Computed values

Calculations on Tl2SCl6 [Immm] with HLE17 (remark: doubtful) yield a harmonic mean of the directional hole effective masses of 2.459 m₀.
With LDA (VWN), we obtain for SrCaAuSb [F-43m] a harmonic mean of the directional hole effective masses of 0.122 m₀.